{"formula": "gas-phase reaction SeH(OEt) → SeH(OH) + C2H4", "xc": "ωB97M-V//PBE0-D3(BJ)", "remark": "not checked against measurements", "reaction enthalpy at 298 K [kJ/mol]": 67.2, "Gibbs energy of reaction at 298 K and 1 bar [kJ/mol]": 22, "Gibbs energy of reaction at 500 K and 1 bar [kJ/mol]": -10, "Gibbs energy of reaction at 700 K and 1 bar [kJ/mol]": -41}
{"formula": "α-trisilicon tetranitride", "case": "Zn-for-Si substitution, 6c site, 4-fold coordinated by nitrogen, average site–N distance 1.73 Å", "xc": "r²SCAN", "remark": "this charge state isn't settled", "Bader charge of the Zn atom (defect charge -4) [e]": 1.18}
{"formula": "reaction Ru(Me-amd)2(CO)2(g) + 1/3 Si3H8(g) → RuSi(s) + 2 CH3NCCH2(g) + 2 HCN(g) + 2 CO(g) + 13/3 H2(g)", "case": "Me-amd: N,N'-dimethylacetamidinate", "xc": "ωB97M-V with measured sublimation enthalpies and rev-vdW-DF2's formation energy of the solid", "remark": "this method missed its lab check", "reaction enthalpy at 298 K [eV]": 5.36}
{"formula": "WCl5 on 4H-SiC(0001) terminated by one H atom per surface Si atom", "case": "undissociated, 1.02 molecules/nm²", "xc": "r2SCAN+rVV10", "shortest nonbonded distance from adsorbate Cl to surface H [Å]": 2.96, "largest change in W-Cl bond length on adsorption [Å]": -0.083}